Formula, Symmetry, System, Theory, Remark, Result
tin telluride, "P-3m1, no. 164", "neutral Sn monovacancy (VSn), 36-site supercell", PBEsol, -, electronic density of states near the Fermi level (within about 0.4 eV) 0.243 states/eV per atom
Fr3HF2, P-3m1, -, r²SCAN, -, direction-averaged hole mass mh (harmonic mean) 7.467 mₑ
PbGe2Br6, -, nanosheet, HSE06, -, ionisation energy 7.09 eV
La-Ni-Zn compound LaNi3Zn2, -, "film, in (110) orientation,, thickness ≈ 12 Å, indices referred to the ordered cell, Co substituted for the outermost Ni", r²SCAN, -, total magnetic moment per atom 0.15 μB per atom
Ca-Mg-Cu compound CaMg6Cu6, "C2/m, no. 12", "neutral Cu monovacancy (VCu) (site 2 of 2), 26-site supercell", LDA, -, electronic density of states near the Fermi level (within about 0.4 eV) 0.425 states/eV per atom
TiPSe(0 0 1), "Immm, no. 71", 12.0-Å-thick slab, HSE06, -, electronic density of states near the Fermi level (within about 0.2 eV) 0.276 states/eV per atom
Co-Cu compound CoCu7, "P21/m, no. 11", "(0 1 0) surface plane, 6.2-Å-thick slab", MEAM (force field), -, γ_surf 1.46 J/m2
IrRhCuSi (iridium rhodium copper silicide), "F-43m, no. 216", "Pd replacing Cu (PdCu), on 1 of 8 sublattice sites", LDA, doubtful: it includes the strain energy of another functional's geometry, ΔE_sub 1.13 eV
VFe4AlSi2 (vanadium iron aluminum silicide), "R-3m, no. 166", "Zr replacing vanadium (Zr_V), on 1 of 4 sublattice sites", MS-PBEl, doubtful: it includes the strain energy of another functional's geometry, ΔE_sub 1.37 eV
MgHfN2 (magnesium hafnium nitride), "I41/amd, no. 141", "Ca replacing Mg (CaMg), dopant: Ca, 10%", HSE06, -, lattice constant a 4.417 angstrom; cell parameter along the c axis 9.193 angstrom; average of the 6 shortest interatomic distances from the doping site 2.346 angstrom; relative change in volume per atom 1.703 %
CaRhCoP2 (calcium rhodium cobalt phosphide), "I-4m2, no. 119", "(1 0 0) surface plane, 3.9-Å-thick slab", HSE06, doubtful: it includes the strain energy of another functional's geometry, γ_surf 1.35 J/m2
GaAl2PAs2(0 0 1), "Immm, no. 71", 5.7-Å-thick slab, optB88-vdW, doubtful: it includes the strain energy of another functional's geometry, γ_surf 0.93 J/m2
RbAu2PSe4, I222, "(100) surface, 12.8 Å film", r²SCAN+D3(BJ)-ATM, -, electron affinity χ 3.09 eV
Pd5ZnSe, P4/mmm, "Cl substituting for Se, 1 in 4", MS0, -, electronic density of states near the Fermi level (within about 0.4 eV) 0.424 states/eV per atom
Ir-Co-Ag compound IrCo2Ag, "R-3m, no. 166", "(11-20) surface plane, 4.0-Å-thick slab", PET-OMat-S (machine-learned potential), -, γ_surf 1.88 J/m2
Mg5NiZn4, P4/mmm, "(110) surface, 9.0 Å film", WC, -, calculated energy gap 0.00 eV
La2NiTiO6 (lanthanum nickel titanium oxide), "P21/c, no. 14", "(0 1 0) surface plane, 11.1-Å-thick slab", WC, -, total magnetic moment per atom 0.20 μB per atom
Y-Pt-Ag compound Y2Pt9Ag, "P4/mmm, no. 123", "neutral Ag antisite on the Pt site (AgPt) (site 4 of 4), 24-site supercell", PBEsol, -, mean outward relaxation of the nearest neighbours around the defect 0.011 angstrom; largest atomic shift in the host crystal 0.049 angstrom
Ta2NbSi2 (tantalum niobium silicide), "P4/mbm, no. 127", "(1 0 0) surface plane, 13.4-Å-thick slab", r²SCAN+rVV10, -, electronic density of states near the Fermi level (within about 0.2 eV) 0.548 states/eV per atom
HgZn2S2Se, "P3m1, no. 156", "Ag replacing Hg (AgHg), on 1 of 4 sublattice sites", PBEsol, -, ΔE_sub 0.66 eV
Y5Ge3 (yttrium germanide), "P63/mcm, no. 193", "Bi replacing Y (BiY) (8-fold site), on 1 of 20 sublattice sites", PBEsol, -, ΔE_sub 1.53 eV
Ta2Ti3C5, Immm, "(001) surface, 7.7 Å film", MS0, -, workfunction 3.63 eV
InGaPAs(0 1 0), "Pmm2, no. 25", 18.3-Å-thick slab, r²SCAN, -, ionisation energy 5.08 eV
Zr-Ti-Mn compound ZrTi4Mn, "C2/m, no. 12", "(1 1 0) surface plane, 7.8-Å-thick slab", HSE06, -, calculated energy gap 0.00 eV
Sn2GeSi3N8, "R3m, no. 160", "Bi replacing Sn (BiSn) (4-fold site), on 1 of 4 sublattice sites", LDA, doubtful, net μ_spin per cell 0.357 Bohr magnetons; highest spin moment of any atom 0.087 Bohr magnetons
ZrSnS2Te2, Pm, "sheet, 1 layer", rVV10, doubtful, workfunction 5.62 eV
V-Rh compound VRh2, "Pnma, no. 62", -, r²SCAN, -, lattice constant a 5.177 angstrom; unit-cell edge length b 4.105 angstrom; cell parameter along the c axis 7.682 angstrom; calculated density 10.45 g cm⁻³; average nearest-neighbor distance ⟨dNN⟩ 2.482 angstrom; closest atom–atom distance 2.482 angstrom
InGa5P5As, "Cm, no. 8", "neutral As self-interstitial (As_i), 36-atom supercell, elemental reference states", vdW-DF-cx, doubtful: it includes the strain energy of another functional's geometry, formation enthalpy 3.03 eV
TiTa6W5, Immm, "(001) surface, 13.6 Å film", PET-OMat-S (machine-learned potential), -, γ_surf 2.68 J/m2
Ti-Ru compound Ti3Ru, "Immm, no. 71", "(1 0 0) surface plane, 9.2-Å-thick slab", PBEsol, -, calculated energy gap 0.00 eV
magnesium orthosilicate, "P-3m1, no. 164", "In replacing Si (InSi), on 1 of 6 sublattice sites", r²SCAN, -, net μ_spin per cell 1 Bohr magnetons; highest spin moment of any atom 0.208 Bohr magnetons
MgAg2GeS4, I-4, -, HISS, -, calculated minimum direct band gap 2.982 eV